[r²SCAN] Ba1 P2 Zn2 [P3̄m1, no. 164]: net magnetic moment = 0.00 μB/atom
[full matrix elements in PBEsol, on HSE06's bands] O6 Si1 Zn4 [I4̄, no. 82], carriers: electrons: electron mobility from full matrix elements = 120 cm²/(V s)
[MPB, on r2SCAN with the gap of HSE06] TaNS [P213]: least pitch of two waveguides at 1550 nm = 1114 nm
[r2SCAN+rVV10] molybdenite (molybdenum disulphide) [P6₃/mmc, no. 194]: density = 4.86 g/cm³, energy above competing phases = 5 meV/atom, cohesive energy = 5.04 eV/atom; vs measured: density 5.06 g/cm³ (hexagonal, molybdenite, 288 K), cohesive energy 5.13 eV per atom (heats of formation)